Computed values

Calculations on perovskite BaZrO3 with 1 Mg for Zr and 2 Ta for Zr in 8 formula units (lowest arrangement found, stress-free, space group P4/mmm) with r²SCAN+rVV10 (remark: not checked against measurements; its symmetry isn't settled) yield an average bond length at the Zr sites of 2.091 Å, a shortest Zr–X bond (X = any bonded atom) of 2.047 Å, an effective coordination number (ECoN) of Zr of 6, a largest deviation of Zr from its ideal lattice site of 0.00 Å and a largest deviation of O from its ideal lattice site of 0.11 Å.